Computed values

Within DFT-PBEsol, Ru substituting for Al in 2H-CuAlO2 (P63/mmc) (25% Ru) (remark: doubtful: the moment doesn't fit the electron count, so bands are partly filled on this k-mesh) is found to have a total magnetic moment per cell of 0.800 Bohr magnetons and a maximum site-projected spin moment of 0.646 Bohr magnetons.
Sb substituting for Hf in CaLa2HfO6 (R3) (1 in 4) was studied in TASK, where its total magnetic moment per cell equals 0.998 Bohr magnetons and its maximum site-projected spin moment equals 0.288 Bohr magnetons.
Mo-site Sb (Sb_Mo) in tetragonal strontium molybdate(VI) (1 of 4 replaced) was studied in SCAN+rVV10, where its total magnetic moment per cell equals 1 Bohr magnetons and its maximum site-projected spin moment equals 0.170 Bohr magnetons.
Within DFT-r2SCAN, S-site P (P_S) (site 6 of 8) in CdZn7S8 (#6) (1 of 16 replaced) (remark: doubtful) is found to have a total magnetic moment per cell of 0.333 Bohr magnetons and a maximum site-projected spin moment of 0.115 Bohr magnetons.
A neutral Na vacancy (V_Na) in β2-Na2ThF6 (supercell size: 27 atoms) was studied in DFT-PBEsol, where its total magnetic moment per cell equals 1 Bohr magnetons and its maximum site-projected spin moment equals 0.098 Bohr magnetons.
A neutral S vacancy (V_S) (next to 1 Ni) in a sheet of NiTa2S6 (supercell size: 27 atoms) was studied in SOGGA (remark: doubtful), where its total magnetic moment per cell equals 0.807 Bohr magnetons.
Ga substituting for V in zircon-type LuVO4 (I41/amd) (1 in 6) was studied in DFT-r2SCAN, where its total magnetic moment per cell equals 2 Bohr magnetons and its maximum site-projected spin moment equals 0.372 Bohr magnetons.
Within OFR2, K-site Ra (Ra_K) (site 2 of 2) in K2NaSbCl6 (#146) (1 of 8 replaced) is found to have a total magnetic moment per cell of 0.999 Bohr magnetons and a maximum site-projected spin moment of 0.116 Bohr magnetons.
Within DFT-r2SCAN, Sb substituting for Se in MgAl2Se4 (I-42m) (1 in 20) is found to have a total magnetic moment per cell of 1 Bohr magnetons and a maximum site-projected spin moment of 0.348 Bohr magnetons.
Mg-site Ag (Ag_Mg) in MgHgSi2P4 (#82) (1 of 8 replaced) was studied in DFT-PBEsol (remark: doubtful: the moment doesn't fit the electron count, so bands are partly filled on this k-mesh), where its total magnetic moment per cell equals 0.749 Bohr magnetons and its maximum site-projected spin moment equals 0.083 Bohr magnetons.
O-site F (F_O) (site 4 of 8) in NbWV2O8 (#8) (1 of 24 replaced) was studied in HSE03, where its total magnetic moment per cell equals 16 Bohr magnetons and its maximum site-projected spin moment equals 2.039 Bohr magnetons.
Mg-site W (W_Mg) in wurtzite magnesium telluride (1 of 36 replaced) was studied in DFT-r2SCAN, where its total magnetic moment per cell equals 4 Bohr magnetons and its maximum site-projected spin moment equals 2.719 Bohr magnetons.
Zn-site Cu (Cu_Zn) (site 2 of 2) in BeHgZn2S4 (#160) (1 of 8 replaced) was studied in DD-RSH-CAM (remark: doubtful), where its total magnetic moment per cell equals 0.000 Bohr magnetons and its maximum site-projected spin moment equals 0.000 Bohr magnetons.
Within DFT-r2SCAN, Al-site Ge (Ge_Al) in K3AlO3 (#12) (1 of 4 replaced) is found to have a total magnetic moment per cell of 1 Bohr magnetons and a maximum site-projected spin moment of 0.132 Bohr magnetons.
Within DFT-r2SCAN, Na substituting for Mg (site 2 of 2) in Mg3ZnO4 (C2/c) (1 in 12) (remark: doubtful: the moment doesn't fit the electron count, so bands are partly filled on this k-mesh) is found to have a total magnetic moment per cell of 0.870 Bohr magnetons and a maximum site-projected spin moment of 0.166 Bohr magnetons.
Within DFT-PBEsol, Sn-site Al (Al_Sn) in SrLa2SnO6 (#14) (1 of 4 replaced) is found to have a total magnetic moment per cell of 1 Bohr magnetons and a maximum site-projected spin moment of 0.187 Bohr magnetons.
Te-site I (I_Te) (5-fold site) in Ba2SnTe3 (#2) (1 of 18 replaced) was studied in r²SCAN+rVV10 (remark: doubtful), where its total magnetic moment per cell equals 0.000 Bohr magnetons and its maximum site-projected spin moment equals 0.000 Bohr magnetons.
Within DFT-r2SCAN, Ta substituting for Y (12-fold site) in Y3RuI3 (P21/m) (1 in 12) (remark: doubtful: the moment doesn't fit the electron count, so bands are partly filled on this k-mesh) is found to have a total magnetic moment per cell of 1.112 Bohr magnetons and a maximum site-projected spin moment of 0.773 Bohr magnetons.
Within DFT-r2SCAN, a neutral I vacancy (V_I) in LiH2SeI (#51) (supercell size: 40 atoms) is found to have a total magnetic moment per cell of 1 Bohr magnetons and a maximum site-projected spin moment of 0.064 Bohr magnetons.
A neutral K vacancy (V_K) in elpasolite K2NaCrF6 (supercell size: 30 atoms) was studied in DFT-PBEsol, where its total magnetic moment per cell equals 8 Bohr magnetons and its maximum site-projected spin moment equals 2.318 Bohr magnetons.
V substituting for In (4-fold site) in Pt3In7 (Im-3m) (1 in 28) was studied in HSE12s (remark: doubtful), where its total magnetic moment per cell equals 3.097 Bohr magnetons.
A neutral S vacancy (V_S) (next to 1 Cr and 2 In) in a sheet of InCrS3 (supercell size: 20 atoms) was studied in DFT-PBEsol, where its total magnetic moment per cell equals 12 Bohr magnetons and its maximum site-projected spin moment equals 2.739 Bohr magnetons.
Within SCAN+rVV10, C-site P (P_C) in cadmium(II) oxalate (#14) (1 of 8 replaced) is found to have a total magnetic moment per cell of 1 Bohr magnetons and a maximum site-projected spin moment of 0.240 Bohr magnetons.
Be-site Bi (Bi_Be) in zinc-blende beryllium monosulfide (Bi doping level: 3.7%) was studied in DFT-HSE06 (remark: doubtful), where its total magnetic moment per cell equals 0.250 Bohr magnetons and its maximum site-projected spin moment equals 0.067 Bohr magnetons.
A neutral Ga vacancy (V_Ga) (site 3 of 3) in Ga2Al2PAs3 (#8) (supercell size: 32 atoms) was studied in DFT-r2SCAN (remark: doubtful: the moment doesn't fit the electron count, so bands are partly filled on this k-mesh), where its total magnetic moment per cell equals 1.556 Bohr magnetons and its maximum site-projected spin moment equals 0.344 Bohr magnetons.
Within r²SCAN+rVV10, a neutral Rb vacancy (V_Rb) in RbNbAsO5Cl (#129) (supercell size: 36 atoms) is found to have a total magnetic moment per cell of 1 Bohr magnetons and a maximum site-projected spin moment of 0.198 Bohr magnetons.
Te-site P (P_Te) (next to 1 Bi and 5 Sb) in a sheet of BiSb3Se4Te2 (1 of 4 replaced) was studied in DFT-r2SCAN (remark: doubtful), where its total magnetic moment per cell equals 0.333 Bohr magnetons and its maximum site-projected spin moment equals 0.053 Bohr magnetons.
Pt-site Ir (Ir_Pt) in PtPdF5 (#15) (1 of 4 replaced) was studied in r²SCAN+rVV10 (remark: doubtful), where its total magnetic moment per cell equals 0.823 Bohr magnetons.
O-site N (N_O) (site 5 of 5) in Li4TeO5 (#2) (1 of 20 replaced) was studied in r²SCAN+rVV10, where its total magnetic moment per cell equals 1 Bohr magnetons and its maximum site-projected spin moment equals 0.685 Bohr magnetons.
A neutral Se vacancy in Cs2SeF2Cl4 (I4/mmm) (36-atom cell) was studied in r²SCAN+D4, where its total magnetic moment per cell equals 4 Bohr magnetons and its maximum site-projected spin moment equals 0.643 Bohr magnetons.
Within r²SCAN+D3(BJ), a neutral F interstitial in LiYB4H16 (P-42m) (44-atom cell) is found to have a total magnetic moment per cell of 0.999 Bohr magnetons and a maximum site-projected spin moment of 0.052 Bohr magnetons.
Within DFT-HSE06, Mg-site Sb (Sb_Mg) in MgZn3SSe3 (#8) (1 of 4 replaced) (remark: doubtful) is found to have a total magnetic moment per cell of 0.500 Bohr magnetons and a maximum site-projected spin moment of 0.180 Bohr magnetons.